Calculated properties

According to HSE06 at r2SCAN's lattice, Nb on Hf's site next to interstitial H in monoclinic HfO2 (space group P21/c) (charge 0, C1 symmetry, local vibrational mode: the 2nd highest of 3) has a ν_harm of 1239 cm⁻¹.
According to RPBE on r2SCAN geometries, Ta on W's site in amorphous WN (mean over sites) (remark: not checked against measurements; a learned potential made the glass; some hops differ from the host atom's; sites were chosen for an easy hop of the host's atom) has an impurity–vacancy binding energy with a neighboring V_W (positive values mean attraction) of -0.01 eV and a vacancy-hop activation energy relative to W self-diffusion (migration barrier difference minus binding energy) of -0.07 eV.
At the rev-vdW-DF2 level, Ru(CH2CHCH2)(CH2CCH2) adsorbed on the Ru (0001) facet (remark: this method missed its lab check) shows a formation energy referenced to solid Ru and gas-phase CH4 and H2 of 4.99 eV.
At the B2GP-PLYP-D3(BJ)//ωB97X-D3(BJ) level, the gas-phase dissociative electron attachment e⁻ + CuCl(OH2) → CuCl⁻ + H2O (remark: not checked against measurements) shows a thermochemical reaction threshold ΔE(0 K) of -0.10 eV.
At the r²SCAN level, Ta (space group Im-3m, no. 229) (under (112)[11-1] shear, all other stress components relaxed) shows an interatomic distance of the Ta-Ta neighbours stretched most by the load at 10.5% strain in shear of 3.404 Å, an interatomic distance of the Ta-Ta neighbours stretched most by the load at 11.4% strain in shear of 3.415 Å, an interatomic distance of the Ta-Ta neighbours stretched most by the load at 12.2% strain in shear of 3.425 Å, an interatomic distance of the Ta-Ta neighbours stretched most by the load at 14% strain in shear of 3.444 Å, an interatomic distance of the Ta-Ta neighbours stretched most by the load at 17.5% strain in shear of 3.479 Å and an interatomic distance of the Ta-Ta neighbours stretched most by the load at 21% strain in shear of 3.510 Å.
At the RPBE//rev-vdW-DF2 level, the reaction N(CH3)3* → CH3N(CH2)CH3* + H* on Pt(111) shows an intrinsic activation energy of the surface step, from the adsorbed reactant of 0.50 eV and an E_TS relative to the gas-phase reactant of 0.34 eV.
According to r2SCAN-D4//ωB97X-D3(BJ), electron-impact cracking of IrOBr2 gas to IrBr2⁺ + O + 2e⁻ (remark: not checked against measurements; a ground state's spin is unsure) has a thermochemical reaction threshold ΔE(0 K) of 14.07 eV.
At the PBEsol ΔSCF on r2SCAN+rVV10 geometries level, a C atom (in CH3O; bonded to 3 H and O) of reacted MeOH (split into CH3O (on Si) and H (on N)) on β-Si3N4 (0001) surface without adsorbates (coverage 0.67 × 10¹⁴ cm⁻²) (remark: its lab check passed, but had no case like this; the surface is metastable, as it has a lower form; other products may be lower) shows a C 1s core-electron binding energy (CEBE) from the adsorbate-free substrate's vacuum level on a scale anchored to one measured line of 291.34 eV.
According to r2SCAN-D4/SMD//B3LYP-D4 with 12 explicit outer waters, the complexation equilibrium [Cu(H2O)4]⁺ + C2H2N3⁻ ⇄ [Cu(C2H2N3)(H2O)2] + 2 H2O in water (ligand, in any protonation state: 1,2,3-triazole) (remark: the same calculation in ωB97M-V/SMD missed its lab check; the method's mean absolute error on like measurements is 1.9 log units) has a log₁₀ K_bind (25 °C) of 10.8.
According to BEEF-vdW on rescaled rev-vdW-DF2 geometries, Ga in place of one Mo atom 1.5 Å below the Si-terminated Mo3Si(110) surface (Ga relaxes off the site) (remark: the same calculation in rev-vdW-DF2 missed its lab check on pure metals) has a formation energy of substitutional Ga at the Mo site relative to GaH3(g) − 3/2 H2(g) and Mo(s) of -0.66 eV and a segregation energy ΔE_seg referenced to a like site 4.1 Å beneath the surface (negative values favour this site) of -0.81 eV.
At the RPBE//rev-vdW-DF2 level, CHCHC(C)O adsorbed on the Mo (321) facet (remark: the same calculation in rev-vdW-DF2 missed its lab check) shows a ΔE_form with CH4, H2O and H2 gases as the energy reference of 4.30 eV.
According to PBEsol ΔSCF on r2SCAN+rVV10 geometries, an N atom (in C6H15InN; bonded to 3 C and In) of reacted (3-dimethylaminopropyl)dimethylindium (split into C6H15InN (on O) and CH3 (on In)) on bare amorphous InGaZnO4 (coverage 0.86 per nm²) (remark: its lab check passed, but had no case like this; one small patch, and a learned potential made the glass; other products may be lower) has a N 1s core-electron binding energy (CEBE) from the adsorbate-free substrate's vacuum level on a scale anchored to one measured line of 405.81 eV.
According to LAK on r2SCAN geometries, an O atom (bonded to 1 In and 2 Ga; 3.88 Å from the defect) at an O vacancy (charge +2; the missing O was bonded to 1 In, 1 Ga and 1 Zn; nearest metals Zn at 1.7 Å, Ga at 2.0 Å, In at 2.3 Å, Ga at 2.6 Å and Ga at 2.8 Å) in amorphous oxide with a metal composition of In:Ga:Zn = 1:3:2 (remark: such values missed their lab check; a learned potential made the glass) has a C_Q(¹⁷O) of 4.71 MHz.
According to RPBE//r2SCAN+rVV10, the reaction O-H* + WCl5 → O-WCl4* + HCl (first ligand exchange) on α-cristobalite SiO2(101) with 4.9 single silanols per nm² (1.63 nm² cell) (remark: not checked against measurements) has an energy of the separated products relative to the separated reactants of -0.04 eV, a ΔE_rxn from the separated reactants to the adsorbed products, prior to desorption of 0.20 eV and a desorption energy of the gaseous product of -0.24 eV.
At the ωB97M-V//ωB97X-D3(BJ) level, the gas-phase ion-pair formation e⁻ + GaBr3(thf) → GaBr3⁻ + THF⁺ + e⁻ (thf: tetrahydrofuran) (remark: not checked against measurements) shows a thermochemical reaction threshold ΔE(0 K) of 8.35 eV.
According to r²SCAN, the Σ13 (431)[-111] symmetric tilt grain boundary in fcc Al has a largest cavity radius, center to nearest nucleus of 2.21 Å.
At the r²SCAN level, lanthanum-doped wurtzite GaN (33.3% of cation sites) ((0001) film, ε_xx = ε_yy = +1%, single SQS cell (Ga32La16N48), single ferroelectric domain) (remark: not checked against measurements) shows a stress-form piezoelectric constant (e33) of 1.07 C/m², a stress-form piezoelectric constant (e31) of -0.90 C/m², a stress-form piezoelectric constant (e15) of -0.57 C/m² and an e31,eff of a substrate-clamped thin film of -1.39 C/m².
According to RPBE//rev-vdW-DF2, AlCl* dissociation to Al* and Cl* on Al-terminated Al3Ti(110) (remark: this method puts whole depositions too far uphill) has a reaction energy with each species adsorbed separately of 0.33 eV.
At the rev-vdW-DF2 level, solid Ti(C12H24N3)2Cl2 (C12H24N3 has SMILES CC(C)N=C([N-]C(C)C)N1CCCCC1) (molecular solid crystallizing in P-1, primitive cell containing 2 formula units) (remark: this method missed its lab check on differences between like compounds; this functional's sublimation energies depend on the pseudopotentials) shows a sublimation energy excluding zero-point and thermal contributions of 178.7 kJ mol⁻¹, an approximate solid-to-gas enthalpy change at 298 K (static energy change − 2RT) of 173.8 kJ mol⁻¹, an intermolecular cohesive energy (molecules fixed in their crystal conformation) of 193.6 kJ mol⁻¹ and a ΔE_relax (isolated molecule, crystal geometry → optimized geometry) of -14.9 kJ mol⁻¹.
At the r²SCAN level, cleavage on the (101) plane of MoSi2 (space group I4/mmm, no. 139) (C11b structure, cleaved between layers 0.98 Å apart, both surfaces Si-terminated) shows a number of broken bonds per unit area of 51.8 per nm² and a P-wave modulus perpendicular to the plane of 449 GPa.
At the r2SCAN+rVV10 on rescaled rev-vdW-DF2 geometries level, Co/Si-terminated CoSi(100) with one Si atom 4.4 Å below the surface replaced by F (remark: the same calculation in rev-vdW-DF2 missed its lab check on pure metals; the slab may have a lower magnetic state; the clean slab may be magnetic) shows a ΔE for host + HF(g) → host with F replacing one Si + ½ H2(g) + Si(s) of 4.67 eV.
According to optB88-vdW//r2SCAN+rVV10, the reaction [C5H7O2]* + Ru(EtCp)(dmpd) → dmpd* + [C5H7O2]Ru(EtCp)* (Ru(EtCp)(dmpd) = (2,4-dimethylpentadienyl)(ethylcyclopentadienyl)ruthenium) at a full inhibitor layer of acetylacetone (enol) (bound by Hacac → C5H7O2* + ½ H2; 3.4 per nm²), less one molecule per cell, on bare TiN(100) slab (1.78 nm² periodic slab model) (remark: not checked against measurements; a structure isn't fully relaxed; from a constrained structure, not a true saddle; its electronic state is in doubt) has an E_TS − E_IS, with the adsorbed state as initial state (IS) of 5.28 eV.
At the RPBE//rev-vdW-DF2 level, CH3N(CH)CH3 adsorbed on the Rh (111) facet (remark: the same calculation in rev-vdW-DF2 missed its lab check) shows a ΔE_form with CH4, NH3 and H2 gases as the energy reference of 3.71 eV.
At the scalar-relativistic ωB97M-V level, an isolated pair of neutral Na and Ga atoms (lowest electronic state found, spin-unrestricted) (remark: unlike r2SCAN's) shows a net number of unpaired spins at a separation of 2.4 Å of 0.00 and a net number of unpaired spins at a separation of 2.6 Å of 0.00.